[transition-state theory on r²SCAN+rVV10 (no better than guessing on published processes)] clean Ru(0001) compared with amorphous HfO2 with an OH density of 6.7 nm⁻², initial uptake of bis(ethylcyclopentadienyl)ruthenium after the inhibitor butylphosphonic acid (100 Pa; a layer with a one-molecule gap in each cell wherever it stays), precursor pressure of 10 Pa (remark: this method missed its lab check on sticking probabilities; first steps on ideal surfaces, not a film's selectivity; one patch of a glass that a learned potential made; this approach missed its lab check on selectivity; uptake on HfO2 is rough; uptake on Ru(0001) is rough): log10 of the relative uptake rate on Ru(0001) versus HfO2 at 250 °C = -3.4